Calculations on the reaction Ru(chd)(CO)3* → Ru(CO)3* + chd* on Ru(0001) precovered with 1.3 chd per nm² (1.59 nm² cell, chd: 1,3-cyclohexadiene) with r2SCAN+rVV10//rev-vdW-DF2 (remark: the same calculation in rev-vdW-DF2 missed its lab check on clean surfaces' barriers; the search may have missed a lower arrangement of the layer) yield a transition-state energy relative to the adsorbed reactant of 1.33 eV and a transition-state energy relative to the gas-phase reactant of -3.02 eV.
Calculations on the elementary step cyclo[CCH2CH(O)CHCHCH]* → cyclo[CCHCH(O)CHCHCH]* + H* on the Mo(110) surface with RPBE//rev-vdW-DF2 yield a transition-state energy relative to the adsorbed reactant of 0.46 eV.